First-principles data

At the HSE06 level, sodium substituting for aluminum (Na_Al) in alpha-Al₂O₃ (charge -1, spin 1/2, about C1 symmetry, nucleus: Na with 6 O at 2.04 to 2.25 Å, part of the defect, 2.1 Å from the atom with the most spin) shows a ²³Na nuclear quadrupole coupling constant of 5.90 MHz, an asymmetry parameter of the electric-field-gradient (EFG) tensor of 0.47, a local spin population from Voronoi analysis of 0.013 electrons, a s-orbital spin population in the atom's PAW sphere of 0.001 electrons and a spin-up minus spin-down p occupation in the atom's PAW sphere of 0.005 electrons.
At the HSE06 level, a complex of sodium in an interstitial position and zinc at a substitutional site (Naᵢ–Zn_Si) in Si (charge 0, spin 1/2, about Cs symmetry, nucleus: Na with 1 Zn at 2.50 Å and 9 Si at 2.54 to 2.83 Å, part of the defect, 2.77 Å from the atom with the most spin) (remark: probably depends on the cell's size) shows a ²³Na nuclear quadrupole coupling constant of -1.45 MHz, an asymmetry parameter of the electric-field-gradient (EFG) tensor of 0.69, a local spin population from Voronoi analysis of 0.018 electrons and a spin-up minus spin-down p occupation in the atom's PAW sphere of 0.001 electrons.